r2SCAN predicts that interstitial S diffusion in copper (Cu) (Fm3̄m) (highest saddle point for 3D diffusion, S coordinated by 6 Cu, host Cu displaced from lattice sites) (remark: rough, from a coarse k-mesh) has a relaxation volume ΔV_rel of 25.4 Å^3. scalar-relativistic PBE0 predicts that an isolated pair of neutral Y and Cd atoms (lowest electronic state found, classical scattering by the repulsive part of the potential, by centre-of-mass energy) (remark: not checked against measurements) has a momentum transfer cross-section σ_mt at a collision energy of 100 eV of 5.06 Å², a momentum transfer cross-section σ_mt at a collision energy of 300 eV of 3.17 Å², a momentum transfer cross-section σ_mt at a collision energy of 1000 eV of 1.80 Å² and a momentum transfer cross-section σ_mt at a collision energy of 3000 eV of 0.954 Å². HSE06 on r2SCAN geometries gives the coherent twin interface on the (111) plane in indium monoantimonide (InSb) (F4̄3m) (rotational twin, out-of-plane strain of −3%, with the work done against the resulting stress, held constant, included) (remark: not checked against measurements) a planar fault energy of 19.5 mJ/m². rev-vdW-DF2//r2SCAN+rVV10 predicts that H2O adsorbed on fluorinated hexagonal La2O3(0001), with 15.0 F per nm² (coverage 0.83 per nm², intact) (remark: not checked against measurements; one of several forms of this termination; the surface is metastable, as it has a lower form; a bond of the surface opens) has a binding energy to the surface (negative if bound) of -0.70 eV. DD-r2SCAN + one-dimensional multiphonon theory with HSE06 coupling gives Ca on Ga's site next to a vacancy of N in wurtzite GaN (P63mc) (net spin 0 μB at charge +2 and 1 μB at charge +1) (remark: from an extrapolated curve; other routes probably dominate; such values missed their lab check badly, and real capture can be far faster) a direct multiphonon electron capture cross-section at 300 K, charge state +2 of 5.7e-21 cm². ωB97M-V/C-PCM//B3LYP-D4 predicts that neutral Ga–P bond hydrolysis in Ga(OH)₂(H₂O)–PH₂ (GaP cluster model) in water (no further explicit waters, etchant at 1 mol/L, hydrolysis) (remark: this method missed its lab check; in ωB97M-V/SMD it lies below a neighboring minimum, so is no barrier from that side; includes the metal's uptake of water; the metal may hold too few waters) has a ΔG(isolated reactants → transition state 2) for cleavage of the Ga–P bond at 25 °C of 9.0 kJ/mol. r2SCAN predicts that carbon (C) (Fd3̄m) (uniaxial tension along [100] superimposed on a constant hydrostatic tensile stress of 2 GPa, other stress components relaxed, stress and strain relative to the hydrostatic state) has an enthalpy per atom at 15% tensile strain relative to zero strain of 382.1 meV atom⁻¹, an enthalpy per atom at 17.5% tensile strain relative to zero strain of 508.4 meV atom⁻¹, an enthalpy per atom at 20% tensile strain relative to zero strain of 648.6 meV atom⁻¹, an enthalpy per atom at 22.5% tensile strain relative to zero strain of 801.2 meV atom⁻¹, an enthalpy per atom at 25% tensile strain relative to zero strain of 964.5 meV atom⁻¹ and an enthalpy per atom at 27.5% tensile strain relative to zero strain of 1137.3 meV atom⁻¹. r2SCAN predicts that the Σ5 (310)[001] symmetric tilt coincidence-site-lattice boundary in CsCl-type NiAl with Sn occupying the Al site (most stable site, solute coverage of 1 atom per 0.78 nm²) has a distance between the tin solute and its closest nickel neighbor of 2.66 Å, a distance between the tin solute and its closest aluminum neighbor of 2.92 Å and a tin solute atomic volume from Voronoi analysis of 14.8 Å^3.